[DFT (r2SCAN)] rhombohedral WRu3Ge4 [R3], neutral Ge-on-Ru antisite defect (Ge_Ru), supercell size: 32 atoms, reference: pure elements: defect formation enthalpy ΔHf = 2.30 eV
[DFT-PBEsol] hexagonal Co3PdNi2 [P-6m2]: heat of formation = 0.08 eV per atom
[r²SCAN+D4+SOC] BaSrZn2 [P4/mmm], neutral Sr-on-Ba antisite, 32-atom cell, from the pure elements: defect formation enthalpy ΔHf = 0.02 eV
[DFT (LDA)] orthorhombic Sn3Ge7 [Imm2], neutral Sn vacancy (V_Sn) (site 3 of 3), 30 atoms/cell: density of electronic states g(E) within roughly 0.4 eV on either side of the Fermi level = 0.253 states/eV per atom
[GAM] orthorhombic TiMo6 [Fmmm], (100) surface plane, 7.8-Å-thick slab: work function φ = 3.79 eV
[PBEsol+DMFT] rhombohedral Li2MnTeO6 [R3], Se dopant on a Te site (Se_Te), 1 out of 4: largest lasting magnetic moment of any d shell in the paramagnetic regime = 2.953 μ_B, largest instantaneous d-shell moment m_inst = 3.153 μ_B
[hybrid DFT (HSE06)] monoclinic Ti8V4Pd3Au [Cm]: density of electronic states g(E) within roughly 0.4 eV on either side of the Fermi level = 0.599 states/eV per atom
[SevenNet-l3i5 (machine-learned potential)] trigonal BaScIrO6 [P312]: compression modulus = 67 GPa
[DFT (r2SCAN)] tetragonal NbNiSi [P4/nmm], (100) surface plane, 3.5-Å-thick slab: surface energy = 2.69 J m-2
[r²SCAN+SOC] Pt4AuCu [P4/mmm], (110) surface, 9.8 Å film: density of electronic states g(E) within roughly 0.2 eV on either side of the Fermi level = 1.098 states/eV per atom
[DFT (r2SCAN)] rhombohedral KLi6BiO6 [R-3m], Sb dopant on a Bi site (Sb_Bi), 1 out of 4: substitution energy E_sub = -2.66 eV
[DFT-PBEsol] rhombohedral LiScHf2O6 [R3], Co dopant on a Li site (Co_Li), 1 out of 4: net μ_spin per cell = 2 μ_B, maximum atom-resolved spin moment = 1.943 μ_B
[r²SCAN+rVV10+SOC] tetragonal Ni2ZrGe2 [I4/mmm], Zn dopant on a Ge site (Zn_Ge), 1 out of 10 (remark: doubtful: it includes the strain energy of another functional's geometry): substitution energy E_sub = 0.96 eV
[DFT-PBEsol] Sr3Pd7Si2 [C2/m], neutral Si vacancy, 36-atom cell, from the pure elements: defect formation enthalpy ΔHf = 1.86 eV
[hybrid DFT (HSE06)] monoclinic HfTi2O6 [Cm], neutral interstitial O (O_i), supercell size: 36 atoms, reference: pure elements: defect formation enthalpy ΔHf = 1.84 eV
[DFT (r2SCAN)] BaTiNiAs2 [I-4m2], (100) surface, 8.0 Å film: ⟨dNN⟩ = 2.583 Å, film thickness (nucleus to nucleus) = 7.151 Å, shortest nearest-neighbor distance = 2.312 Å